Simulation summary

1. Pb2HfTiO6 [#87], (001)-plane biaxial strain: +1.6%: DFT (PBEsol) computed band gap Eg 2.12 eV
2. cubic ZnIn2S4: DFT (r2SCAN) computed band gap Eg 2.00 eV [observed: band gap = 2.4 eV (spinel, 80 K, photoluminescence and resonant Raman)]
3. VO2 [#26]: revTPSS (remark: not the ground state; doubtful: the cell's symmetry or starting geometry may have kept it from a lower structure) computed band gap Eg 0.31 eV [observed: VO2 (P21/c): band gap = 0.6 eV]
4. NbVO4 [#109], uniaxial strain ε = -4.5% along [001]: DFT (PBE) computed band gap Eg 0.00 eV
5. h-BN [#194]: revPBE computed band gap Eg 3.58 eV [observed: band gap = 6.4 eV (hexagonal, approximate)]
6. Cd3Mg4O7 [#44], uniaxial strain ε = +1% along [010]: HSE03 computed band gap Eg 2.41 eV
7. W2CrS6O3 [#65], constrained to the W2MoS6O3 lattice: DFT (PBE) (remark: doubtful) computed band gap Eg 0.00 eV
8. luzonite Ga3AlAs4, (001)-plane biaxial strain: +2.4%: GW (G0W0 from PBE) computed band gap Eg 1.17 eV [observed: Ga0.75Al0.25As (alloy, F-43m): band gap = 1.81 eV (film, 300 K, direct, reflectivity)]
9. Ca2OF2 [#65]: HSEsol computed band gap Eg 4.40 eV
10. Ga, 2D slab: DFT (r2SCAN) computed band gap Eg 0.00 eV
11. Sr2LaRuO6 [R-3], +3% biaxial strain in the (11-20) plane, other dimensions held: PBE0@PBE computed band gap Eg 3.09 eV
12. 2H-SiC, (10-10)-plane biaxial strain: +1.2%: GW (G0W0 from PBE) computed band gap Eg 3.03 eV [observed: unstrained SiC (2H, P63mc): band gap = 3.2 eV]